Simulation summary

MACE-MPA-0 (machine-learned potential) gives hexagonal MnPbSc in No. 194 an E_form of -0.1 eV per atom. DFT (LDA) gives trigonal Pd₃Si₂ in No. 164 an E_form of -0.5 eV per atom. rMS-RPBEl predicts that LaScPS in R3m has an E_form of -1.8 eV per atom. PBEsol+SOC gives tetragonal ordered PtCd₀.₅Zn₀.₅ in No. 123 an E_form of -0.4 eV per atom. DFT-PBEsol gives rhombohedral AlAs₃Ga₄N₂ in No. 160 an E_form of -0.2 eV per atom. DFT (r2SCAN) gives HgCdSSe in Pmm2 an E_form of -0.5 eV per atom. hybrid DFT (HSE06) predicts that tetragonal Ge₇Pd₅ in No. 107 has an E_form of -0.3 eV per atom. DFT (r2SCAN) predicts that tetragonal BaGeNi in No. 129 has an E_form of -0.5 eV per atom. DFT (r2SCAN) gives NbRh2 in P63/mmc an E_form of -0.5 eV per atom. DFT (r2SCAN) predicts that trigonal Ag₃FrS₂ in No. 164 has an E_form of -0.5 eV per atom. DFT-PBEsol gives orthorhombic LaPt₂Y in No. 38 an E_form of -1.1 eV per atom. r2SCAN+SOC gives tetragonal Al₄HfPt₅ in No. 123 an E_form of -1.0 eV per atom. DFT-PBEsol predicts that monoclinic Bi₆LaLu₂Y₃ in No. 12 has an E_form of -0.9 eV per atom. BEEF-vdW predicts that Sc3CoIn2 in P4/mmm has an E_form of -0.4 eV per atom. rev-vdW-DF2 gives tetragonal Ni₂PdSc₃ in No. 123 an E_form of -0.7 eV per atom. rev-vdW-DF2 gives trigonal AgF₆NaPt in No. 149 an E_form of -1.7 eV per atom. optB88-vdW gives orthorhombic Al₉HfTa₂ in No. 69 an E_form of -0.3 eV per atom. BEEF-vdW gives InAlO3 in C2/m an E_form of -2.3 eV per atom. PET-OMAD-S (machine-learned potential) predicts that In2AlPAs2 in Cm has an E_form of -0.3 eV per atom. r2SCAN+rVV10 gives Ga4PAs2Sb in Amm2 an E_form of -0.4 eV per atom. BLYP gives cubic FeGaRhZr in No. 216 an E_form of -0.5 eV per atom. MS0 predicts that tetragonal AgCsH₂I₄ in No. 97 has an E_form of -0.4 eV per atom. r2SCAN+rVV10+SOC gives tetragonal ordered SnS₀.₄Se₀.₆ in No. 139 an E_form of -0.4 eV per atom. DFT-PBEsol gives tetragonal AsCa₂NaRbSb in No. 99 an E_form of -0.8 eV per atom.